First-principles data

PBEsol+SOC run on US₂O₉ (P1̄), substitutional N impurity at the O site (NO) (site 2 of 9), with 5.56% nitrogen finished: net spin magnetisation per cell = 0.973 Bohr magnetons, largest local magnetic moment (spin contribution) = 0.592 Bohr magnetons, magnitude of the largest atomic orbital magnetic moment = 0.139 Bohr magnetons
LDA+U run on α-Al₂O₃ (R3̄c), substitutional Mn impurity at the Al site (MnAl), 1 out of 16 finished: net spin magnetisation per cell = 4 Bohr magnetons, largest local magnetic moment (spin contribution) = 3.677 Bohr magnetons
r2SCAN run on KTiPSe5 (P-1), neutral P-on-Se antisite (site 4 of 4), 32-atom cell finished: net spin magnetisation per cell = 1 Bohr magnetons, largest local magnetic moment (spin contribution) = 0.327 Bohr magnetons
r²SCAN+rVV10 run on NaSr₂RuO₆ (P2₁/c), neutral O-site vacancy (VO) (site 2 of 3), supercell size: 40 atoms finished: net spin magnetisation per cell = 6 Bohr magnetons, largest local magnetic moment (spin contribution) = 0.953 Bohr magnetons
PBEsol run on CaMgSbI, Ag substituting for Ca in a sheet, 1 in 8 (remark: doubtful: the moment doesn't fit the electron count, so bands are partly filled on this k-mesh) finished: net spin magnetisation per cell = 0.553 Bohr magnetons, largest local magnetic moment (spin contribution) = 0.053 Bohr magnetons
PBEsol run on Cd3Hg3S4Se2 (P3m1), neutral Cd vacancy (next to 3 S and 1 Se), 36-atom cell (remark: doubtful: the moment doesn't fit the electron count, so bands are partly filled on this k-mesh) finished: net spin magnetisation per cell = 0.836 Bohr magnetons, largest local magnetic moment (spin contribution) = 0.084 Bohr magnetons
LDA run on scrutinyite (PbO₂), substitutional In impurity at the Pb site (InPb), 1 out of 8 finished: net spin magnetisation per cell = 1.019 Bohr magnetons, largest local magnetic moment (spin contribution) = 0.098 Bohr magnetons
r2SCAN run on In₂Ge₂O₇ (Fd3̄m), substitutional Sr impurity at the In site (SrIn), 1 out of 8 finished: net spin magnetisation per cell = 1 Bohr magnetons, largest local magnetic moment (spin contribution) = 0.074 Bohr magnetons
PBEsol+SOC run on Mg₂ZnWO₆ (R3), substitutional Au impurity at the Mg site (AuMg) (site 2 of 2), 1 out of 8 finished: net spin magnetisation per cell = 0.952 Bohr magnetons, largest local magnetic moment (spin contribution) = 0.440 Bohr magnetons, magnitude of the largest atomic orbital magnetic moment = 0.198 Bohr magnetons
r²SCAN+rVV10 run on TlCr5S8 (C2/m), neutral S vacancy (site 3 of 4), 28-atom cell (remark: not the ground state) finished: net spin magnetisation per cell = 32 Bohr magnetons, largest local magnetic moment (spin contribution) = 3.268 Bohr magnetons
r2SCAN run on Mg2ZnO3 (Cmmm), Au substituting for Mg (site 1 of 3), 1 in 16 finished: net spin magnetisation per cell = 1 Bohr magnetons, largest local magnetic moment (spin contribution) = 0.525 Bohr magnetons
rVV10 run on CrAlSe₃ (Cmc2₁), neutral Cr interstitial (Crᵢ), supercell size: 30 atoms finished: net spin magnetisation per cell = 24 Bohr magnetons, largest local magnetic moment (spin contribution) = 3.693 Bohr magnetons